Simulation summary

revTPSS gives cubic SbTi₃ (under biaxial strain of -2.4% in the (001) plane) a mean density of states in a window of roughly ±0.2 eV centred on EF of 1.620 states/eV per atom.
GGA-PBEsol predicts that Al₅AsGaP₅ (P3m1) has a volume per atom of 20.8 Å^3/atom.
mBEEF predicts that Al₅Co₂Ni₂Pt (P4mm) has a mean density of states in a window of roughly ±0.2 eV centred on EF of 0.440 states/eV per atom.
DFT-LDA gives Au₂BrClI₄ (Pm) (in the Cu₂I₄BrCl lattice) a calculated minimum direct band gap of 0.755 eV.
r2SCAN+D3(BJ) predicts that Se₆SnTi₂ (P3̄1m) (sheared by +2.4% between the [112̄0] and [11̄00] axes) has an average nearest-neighbour interatomic distance of 2.576 Å, a shortest Sn nearest-neighbour distance of 2.673 Å and a largest Sn–ligand distance in the first coordination shell of 2.713 Å.
DFT-LDA predicts that Ca4HgSn2 (R-3m) has a volume per atom of 28.8 Å^3/atom.
r2SCAN+SOC gives C₄SiTa₂Ti (P3m1) a volume per atom of 12.9 Å^3/atom.
r2SCAN meta-GGA predicts that Co₂TiZr (P4/mmm) (P4/mmm chemical order, 33% hetero-pairs) (remark: doubtful: the cells may be in different spin or electronic states, so their differences needn't come from the stated change) has a density of 7.518 g/cm3 and an average nearest-neighbour interatomic distance of 2.581 Å.
SevenNet-l3i5+D3(BJ) (machine-learned potential) predicts that BrLaO₂Sn (I4mm) has a min. optical phonon freq. at Γ (imag. as negative) of 68.73 1/cm.
rev-vdW-DF2 predicts that In3GaTeSe3 (Pm) (Pm order with 28% unlike pairs) has a ΔHf of -0.42 eV/atom.
r2SCAN meta-GGA predicts that CGeSiSn (I2₁2₁2₁) has an average electron effective mass of 0.36 m0.
HSE06 hybrid DFT predicts that PSb₂Sc₄Te (P4/mmm) has a mean density of states in a window of roughly ±0.2 eV centred on EF of 0.211 states/eV per atom, a Hill shear modulus of 48.59 GPa, a Hill Young's modulus EH of 120.9 GPa, a c11 of 179.1 GPa, a c12 of 27.50 GPa and a c13 of 29.31 GPa.
HSE06 hybrid DFT predicts that Cd₅SSe₅Zn (P3m1) (under biaxial strain of -2% in the (0001) plane) has a volume per atom of 26.8 Å^3/atom.
r2SCAN meta-GGA predicts that HfO₆Pb₂Ti (P4/mmm) has a ΔHf of -2.68 eV/atom.
GGA-PBEsol predicts that CN₄Ta₃Zr₂ (P3m1) has a volume per atom of 11.3 Å^3/atom.
HSE06 hybrid DFT predicts that O₁₁Sb₄Ta₂ (P1̄) has a calculated E_gap of 3.77 eV.
r2SCAN meta-GGA gives Mg₄S₇Sn₃ (Imm2) (at a pressure of 2 GPa) a volume per atom of 20.3 Å^3/atom.
MACE-MPA-0 (machine-learned potential) gives CoIn₂Si₂ (C2/m) a bulk elastic modulus of 79 GPa.
GW (G0W0@PBEsol) predicts that AgCsS₃ (C2/c) (under biaxial strain of +1% in the (001) plane) has a calculated E_gap of 2.81 eV.
GGA-PBEsol gives Y2Si2O7 (Fd-3m) (-0.5% uniaxial strain along [110]) (remark: doubtful) a direction-averaged hole mass mh (harmonic mean) of 1.452 m0.
r2SCAN meta-GGA gives AlAs₇Ga₆ (R3m) a calculated E_gap of 1.06 eV.
GGA-PBEsol gives Pd₅TeY (P4/mmm) (remark: without LO-TO splitting) a highest-frequency Γ mode without LO–TO splitting of 199 1/cm.
HSE06+D3(BJ) gives C12H12Br4CuN2 (P-1) (on the lattice of C12H12Cl4CuN2) (remark: doubtful: a missing or small moment may come from starting with too little spin, or none) a mean density of states in a window of roughly ±0.4 eV centred on EF of 0.077 states/eV per atom.
r2SCAN+D3(BJ)-ATM gives C₁₂H₄I₄Te₂S₄ (P1̄) a calculated E_gap of 0.64 eV.